Simulation summary

Q: What does DFT-HSE06 give for the Zr(Ga) defect in beta-gallium sesquioxide (site 4i at 0.34 0 0.19) (remark: further charges may be stable)?
A: The transition level above valence band (+1/0) is 4.18 eV and the transition level below conduction band (+1/0) is 0.03 eV.

Task: estimate the r2SCAN with HSE06 band edges result for Mo on Ta's site in Ta3N5 in Cmcm (site 8f at 0 0.13 0.56).
Answer: transition level above valence band (+1/0) 1.77 eV, transition level below conduction band (+1/0) 0.46 eV, transition level above valence band (0/-1) 2.00 eV and transition level below conduction band (0/-1) 0.24 eV

Q: What does DFT-HSE06 give for the B(Ge) defect in zinc-blende SiGe in F-43m, No. 216 (an ordered alloy)?
A: The net spin moment (charge -1) is 0 μB.

Task: estimate the r2SCAN with HSE06 band edges result for the C(O) defect in Hg2P2O7·2H2O in P-1, No. 2 (site 2i at 0.16 0.76 0.02, in equilibrium with the phases into which the crystal would decompose).
Answer: formation energy with Fermi level at valence band top (charge +2) 3.98 eV, formation energy with Fermi level at valence band top (charge +1) 5.67 eV, formation energy with Fermi level at valence band top (charge 0) 7.43 eV, formation energy with Fermi level at valence band top (charge -1) 10.26 eV and formation energy with Fermi level at valence band top (charge -2) 12.61 eV

Task: estimate the PBE0 result for the F(i) defect in monoclinic hafnium(IV) oxide in P21/c, No. 14 (remark: the host may rearrange around F_i(0); F_i can rearrange into a lower defect).
Answer: transition level above valence band (0/-1) 1.66 eV

Q: What does DFT-r2SCAN give for an isolated Al solute atom in AlB2-type scandium diboride (remark: it replaces Sc)?
A: The heat of solution at saturation is 0.58 eV and the change of volume is -5.0 Å³ per solute atom.

Q: What does r2SCAN with HSE06 band edges give for SrY2O4 in Cmcm?
A: The p type limit above valence band is 1.27 eV and the n type limit below conduction band is -0.28 eV.

Q: What does DFT-r2SCAN give for a (001)-oriented SnHf3Sr4O12 surface in P-1, No. 2 (terminated by Sr2O2 over 2 O and HfSn, from the bulk band edges)?
A: The electron affinity is -0.5 eV.

Task: estimate the r2SCAN on a learned potential's paths result for Ba vacancy diffusion in benitoite-type BaSi4O9 (ion charge: 2, path: the easiest).
Answer: migration barrier 2.09 eV

Task: estimate the DFT-r2SCAN result for a (100)-oriented Mn2ScBC surface in Cmcm, No. 63 (terminated by Mn2ScBC over Mn2ScBC).
Answer: surface energy 2.6 J/m²

Task: estimate the r2SCAN with HSE06 band edges result for the Er(i) defect in erbium(III) phosphate (ErPO4) in I41/amd, No. 141 (in the growth that favours it most).
Answer: formation energy with Fermi level at valence band top (charge +3) -5.31 eV, formation energy with Fermi level at valence band top (charge +2) -0.87 eV, formation energy with Fermi level at valence band top (charge +1) 2.81 eV, formation energy with Fermi level at valence band top (charge 0) 8.63 eV, formation energy with Fermi level at valence band top (charge -1) 13.47 eV and formation energy with Fermi level at valence band top (charge -2) 20.43 eV

Q: What does DFT-r2SCAN give for the (110) surface of fluorite-type CuAl2 in Fm-3m (ending in CuAl2 over CuAl2)?
A: The tensile surface stress averaged over directions is 1.0 N/m.

Task: estimate the DFT-r2SCAN result for the V(Cu)^× defect in lautite (CuAsS) (Cu-rich).
Answer: unrelaxed formation energy 0.49 eV and change of net moment 0.0 μB

When CdS (wurtzite, P63mc) is measured, the electron affinity is 4.73 eV.
Task: estimate the r2SCAN+rVV10 result for the (10-10) surface of CdS in P63mc (ending in CdS over Cd2S2, from the bulk band edges).
Answer: electron affinity 4.8 eV

Task: estimate the r2SCAN+rVV10 with HSE06 band edges result for Pb on Tl's site in Tl2GeSe3 in P-1 (site 2i at 0.25 0.18 0.89, in the growth that favours it most).
Answer: formation energy with Fermi level at valence band top (charge +1) -0.35 eV and formation energy with Fermi level at valence band top (charge -1) 2.01 eV

Q: What does r2SCAN+rVV10 give for C5H10Ag2N4S2 in P2/c, No. 13?
A: The exfoliation energy is 24.3 meV/Å², the exfoliation energy is 43 meV/atom, the layer ionisation energy is 4.68 eV and the layer electron affinity is 1.30 eV.